DFT results

With vdW-DF-cx, we obtain for the (110) surface of TiVRuSn (F-43m) (11.1 Å film) a near-Fermi-level density of states (DOS, window half-width ≈ 0.2 eV) of 0.688 states/eV per atom, a spin polarisation near the Fermi level of 35.71 % and a maximum local spin moment of 2.483 μ_B.
With r2SCAN+SOC, we obtain for the (110) surface of ThSi2-type YSi2 (I41/amd) (8.3 Å film) a near-Fermi-level density of states (DOS, window half-width ≈ 0.2 eV) of 0.408 states/eV per atom.
Calculations on CaAuAs (P6_3mc) with DFT-r2SCAN (remark: doubtful) yield a softest optical mode frequency at q = 0 (negative if unstable) of 26.35 cm-1.
Calculations on a neutral rubidium vacancy (V_Rb) in RbSnBi (P6_3mc) (calculated in a cell of 24 atoms) with AM05 yield a calculated energy separation between the highest filled and lowest empty states of 0.000 eV.
Calculations on the (100) surface of Nb7Mo (I4/mmm) (6.9 Å film) with r2SCAN+D3(BJ)-ATM yield a surface energy per unit area of 2.63 J m⁻².
With DFT-PBEsol, we obtain for Ti5WGe2Si2 (Cmmm) (remark: without LO-TO splitting) a highest Γ-point phonon frequency of 361 cm-1.
Calculations on a (010)-oriented surface of Au3In2Sb (Cmcm) (7.4 Å thick film) with DFT-HSE06 (remark: doubtful: it includes the strain energy of another functional's geometry) yield a surface energy per unit area of 0.63 J m⁻².
With DFT (LDA), we obtain for La2Sc2BiSb (I4mm) a calculated band gap of 0.00 eV.
Calculations on a neutral copper vacancy (V_Cu) (7-fold site) in MgCuAs (P3m1) (calculated in a cell of 54 atoms) with DFT (LDA) (remark: doubtful: the average over energy may be far from the value at the Fermi level itself, and can even change the other way) yield a near-Fermi-level density of states (DOS, window half-width ≈ 0.4 eV) of 0.096 states/eV per atom.
Calculations on the (100) surface of NaMg2InSe4 (I-42m) (15.6 Å film) with HISS yield a calculated minimum direct band gap of 2.461 eV.
With DFT-r2SCAN, we obtain for a neutral Cu interstitial in W2TiMoTe8 (Pmm2) (24-atom cell, from the pure elements) (remark: doubtful: it includes the strain energy of another functional's geometry) an E_form of 1.25 eV.
Calculations on a magnesium substitutional on aluminum (Mg_Al) in tetragonal Pt3Al (P4/mbm) (1/8 substitution) with DFT-PBEsol yield a substitution energy E_sub of 0.71 eV.
Calculations on neutral antisite phosphorus on the gallium sublattice (P_Ga) (site 4 of 5) in Ga5AlNP5 (Pm) (calculated in a cell of 24 atoms) with DFT-HSE06 yield a calculated maximum bandgap in the neighbourhood of the Fermi energy of 0.470 eV.
With r2SCAN+D3(BJ), we obtain for NbW2SSe5 (Cm) a calculated band gap of 0.00 eV.
With DFT-PBEsol, we obtain for neutral antisite yttrium on the indium sublattice (Y_In) (site 3 of 3) in ordered YSc1.5In1.5N4 (P-4m2) (calculated in a cell of 32 atoms) a calculated maximum bandgap in the neighbourhood of the Fermi energy of 0.800 eV and a calculated energy separation between the highest filled and lowest empty states of 0.800 eV.
With HSE12s, we obtain for a lithium substitutional on nickel (Li_Ni) (site 3 of 3) in Fe4Pt2Pd5Ni5 (Cm) (20% Li substitution) a near-Fermi-level density of states (DOS, window half-width ≈ 0.4 eV) of 0.253 states/eV per atom, a spin polarisation near the Fermi level of -21.06 %, a net spin magnetisation per cell of 19.45 μ_B and a maximum local spin moment of 3.667 μ_B.
With DFT-PBEsol, we obtain for a (010)-oriented surface of Pb3Zn2S2Te3 (Cm) (4.1 Å thick film) a surface energy per unit area of 0.22 J m⁻².
Calculations on a (110)-oriented surface of Zr4WZn3 (P4/mmm) (9.5 Å thick film) with DFT-PBEsol yield a surface energy per unit area of 1.96 J m⁻².
Calculations on RuPtNi2Al4 (P4/mmm) with SOGGA yield a near-Fermi-level density of states (DOS, window half-width ≈ 0.4 eV) of 0.386 states/eV per atom.
Calculations on Ti3Ir2Ge3 (P-62m) with BLYP yield a near-Fermi-level density of states (DOS, window half-width ≈ 0.4 eV) of 0.643 states/eV per atom.
Calculations on TaCr2S6 (P-31m) with SCAN+rVV10 (remark: doubtful: the cell and its end members may not have kept one structure) yield a ΔE_mix vs. P-3m1 TaS2 and P-3m1 CrS2 of -271.3 meV/atom.
With DFT-PBEsol, we obtain for a germanium substitutional on phosphorus (Ge_P) (site 4 of 5) in In5GaP5As (P3m1) (1/20 substitution) a substitution energy E_sub of 1.28 eV.
With GAM, we obtain for Al substituting for Ga in Zr6AuGa (Pm-3) (1 in 4) (remark: doubtful: it includes the strain energy of another functional's geometry) a substitution energy E_sub of 0.39 eV.
With OFR2, we obtain for an arsenic substitutional on oxygen (As_O) (site 1 of 2) in six-layer hexagonal BaRuO3 (1/18 substitution) a near-Fermi-level density of states (DOS, window half-width ≈ 0.4 eV) of 0.666 states/eV per atom.